We ran r2SCAN+SOC on WMoGeSi3 (Amm2, orthorhombic) and found that its volume per atom is 13.8 Å^3/atom.
We ran PBEsol on MnFe (P-6m2) and found that its volume per atom is 10.0 Å^3/atom.